- InGaZnO4 (amorphous, low density, 5.53 g/cm³), O atom (bonded to 2 In and 2 Zn; 3.44 Å from the defect) at an O vacancy (charge +2; the missing O was bonded to 3 In and 1 Zn; nearest metals In at 2.2 Å, In at 2.4 Å, In at 2.8 Å, In at 3.3 Å and Zn at 3.5 Å): HSE06 on r2SCAN geometries (remark: such values missed their lab check; a learned potential made the glass; includes a lasting rearrangement of the glass; the sign means little, as η is near 1) C_Q (e²qQ/h) of ¹⁷O -1.16 MHz